Formula & Symmetry & Functional & Calculated E_gap [eV] & experiment \\
\hline
Ir3SbS4 & Cc, #9 & HSE06 & 1.57 & - \\
SeOBrCl3 & P1 & optB86b-vdW & 2.02 & - \\
Li6Hg2S5 & C2/m, #12 & r2SCAN & 2.99 & - \\
Bi2MgI2 & R-3m, #166 & HSE06 & 0.95 & - \\
LuCu3BeS4 & Pc & HSE06 & 2.53 & - \\
LaB3O6 & C2/c & r2SCAN & 5.43 & - \\
RbHgCl3 & P4/mbm, #127 & r2SCAN & 0.57 & - \\
LaBO3 & Pnma & HSE06 & 6.68 & - \\
B2C & P4/mmm, #123 & HSE06 & 2.20 & - \\
BeMn2O4 & Pnma, #62 & HSE06 & 1.99 & - \\
Rb4TeBr2 & I4/mmm & HSE06 & 2.71 & - \\
Li2CuVS4 & I-4, #82 & DD-RSH-CAM with spin-orbit coupling & 2.16 & - \\
CsNbMoO6 & Ima2 & an optimally tuned hybrid with spin-orbit coupling & 4.43 & - \\
HgCN2 & P21/c, #14 & r2SCAN+rVV10 & 2.20 & - \\
CrB-type SrSi & Cmcm, #63 & PBE & 0.00 & - \\
CdSc2S4 thiospinel & - & GW (G₀W₀@r2SCAN) & 2.45 & optical gap = 2.3 eV (spinel, optical absorption) \\